Simulation summary

cluster of 2 Cu atoms on Si(100)-(2×1) whose dimers each bear one OH group and one H atom, with the OH groups confined to one side of the row, lowest flat-lying form; r2SCAN+rVV10 (remark: an atom lies within the surface); shortest Cu-Cu distance within the cluster 2.26 Å; shortest distance to a surface H atom 1.72 Å; net Bader charge on the cluster 0.04 e; net Hirshfeld spin moment on the cluster 0.0 μB; adhesion energy against the free cluster frozen in this shape (positive if bound) 2.92 eV
a 6-atom Cu cluster on monolayer MoSe2, lowest flat-lying form; r2SCAN+rVV10; shortest Cu-Cu distance within the cluster 2.35 Å; shortest distance to a surface Se atom 2.37 Å; net Bader charge on the cluster 0.47 e; net Hirshfeld spin moment on the cluster 0.0 μB; adhesion energy against the free cluster frozen in this shape (positive if bound) 3.23 eV
a 3-atom Cu cluster on TiN(111), with a full layer of O in the places of the next N, lowest heaped or upright form; r2SCAN+rVV10 (remark: an idealized termination); shortest Cu-Cu distance within the cluster 2.28 Å; shortest distance to a surface O atom 1.87 Å; net Bader charge on the cluster 0.83 e; net Hirshfeld spin moment on the cluster 0.0 μB; adhesion energy against the free cluster frozen in this shape (positive if bound) 3.53 eV
3-atom copper nucleus on α-cristobalite SiO2(101) bearing 4.9 single (non-geminal) silanols per nm², lowest heaped or upright form; r2SCAN+rVV10 (remark: may include a change of the surface itself); shortest Cu-Cu distance within the cluster 2.23 Å; shortest distance to a surface O atom 1.98 Å; net Bader charge on the cluster 0.08 e; net Hirshfeld spin moment on the cluster 0.7 μB; adhesion energy against the free cluster frozen in this shape (positive if bound) 1.55 eV